With DFT-r2SCAN, we obtain for Li4BeO3 (space group P-1) a mean atomic volume of 8 Å3/atom.
Calculations on Cu2TaPdTe4 (space group P-42m) with DFT-r2SCAN yield a mean atomic volume of 27 Å3/atom.
Calculations on Ba$_7$LaO$_8$ (space group Fm$\bar{3}$m, no. 225) with r2SCAN+rVV10 yield a mean atomic volume of 20 Å3/atom.
With r2SCAN+D4, we obtain for Zr$_3$N$_2$S$_2$ (space group R$\bar{3}$m, no. 166) a mean atomic volume of 16 Å3/atom.
Calculations on SrYNiGa3 (space group I-4m2) with DFT-r2SCAN yield a mean atomic volume of 22 Å3/atom.
With r2SCAN+rVV10, we obtain for ZnI$_2$ (space group P1, no. 1) a mean atomic volume of 36 Å3/atom.
With r2SCAN+rVV10, we obtain for ZnSbO3Cl (space group R-3) a mean atomic volume of 20 Å3/atom.
Calculations on LiBaTeI (space group P-3m1) with r2SCAN+rVV10 yield a mean atomic volume of 38 Å3/atom.
With r2SCAN+rVV10, we obtain for Na2HgCl4 (space group Fd-3m) a mean atomic volume of 25 Å3/atom.
With DFT-r2SCAN, we obtain for YThBe$_2$Si$_2$ (space group P$\bar{3}$m1, no. 164) a mean atomic volume of 18 Å3/atom.
Calculations on L12 YAl$_3$ with DFT-r2SCAN yield a mean atomic volume of 19 Å3/atom.
With HSEsol, we obtain for Cs$_2$PtGeO$_4$ (space group P4$_2$/n, no. 86) a mean atomic volume of 23 Å3/atom.